Calculated properties

When a Rh_PtV_Se defect pair in a free-standing 1T-PtSe$_2$ monolayer is calculated with r2SCAN+rVV10 (remark: such values missed their lab check), the transition level above valence band (+1/0) is 0.03 eV, the transition level below conduction band (+1/0) is 1.55 eV, the transition level relative to the vacuum level (+1/0) is -5.92 eV, the transition level above valence band (0/-1) is 0.96 eV, the transition level below conduction band (0/-1) is 0.61 eV and the transition level relative to the vacuum level (0/-1) is -4.99 eV.
When a Mn$_\text{Hf}$ center in HfZrO$_4$ [P-1, no. 2] (an ordered alloy) is calculated with r2SCAN with HSE06 band edges (remark: less sure for a partly filled d or f shell; a charge may not be stable; the host's gap may be too narrow; this method missed its lab check), the transition level above valence band (+1/0) is 0.65 eV and the transition level below conduction band (+1/0) is 4.73 eV.
When the Zn$_\text{Ga}$–Ti$_\text{Ga}$ pair in beta-Ga$_2$O$_3$ [C2/m, no. 12] (in its lowest form at each charge) is calculated with DFT-HSE06 (remark: its two charges lie on unlike sites or axes; not checked against measurements), the transition level above valence band (+1/0) is 0.62 eV, the pressure coefficient of the transition level's height above the valence band (+1/0) is -3 meV/GPa and the pressure coefficient of the transition level's depth below the conduction band (+1/0) is 49 meV/GPa.
When a vacancy of In beside an adatom of H in free-standing monolayer InSe is calculated with dielectric-dependent range-separated hybrid r2SCAN (remark: a lower state was found; such values missed their lab check), the transition level above valence band (+2/0) is 0.59 eV, the transition level below conduction band (+2/0) is 2.59 eV and the transition level relative to the vacuum level (+2/0) is -6.36 eV.
When a Zn$_\text{Zr}$ center in polar orthorhombic ZrO$_2$ is calculated with DD-RSH-CAM, the transition level above valence band (+2/0) is 1.80 eV, the transition level below conduction band (+2/0) is 4.68 eV, the transition level above valence band (0/-2) is 2.10 eV and the transition level below conduction band (0/-2) is 4.37 eV.
We ran DFT-HSE06 on the V$_\text{N}$–O$_\text{N}$ pair in beta-Si$_3$N$_4$ (on the N site with 3 Si neighbours at a mean 1.73 Å and the N site with 3 Si neighbours at a mean 1.74 Å, net spin 0 μB at charge +2 and 1 μB at charge +1, in a metastable form at charge +1) (remark: one charge is never the lowest (negative U); the pair isn't bound at some charges) and found that its transition level above valence band (+2/+1) is 3.10 eV and its transition level below conduction band (+2/+1) is 2.67 eV.
When the H$_\text{i}$–S$_\text{N}$ pair in GaN (in its lowest form at each charge) is calculated with DFT-r2SCAN (remark: the pair may not be bound; not checked against measurements), the transition level above valence band (+2/0) is 1.58 eV, the pressure coefficient of the transition level's height above the valence band (+2/0) is -5 meV/GPa and the pressure coefficient of the transition level's depth below the conduction band (+2/0) is 40 meV/GPa.
When H on S's site in zinc-blende ZnS [F-43m] is calculated with DD-RSH-CAM (remark: this method missed its lab check), the transition level above valence band (+1/-1) is 3.00 eV and the transition level below conduction band (+1/-1) is 1.09 eV.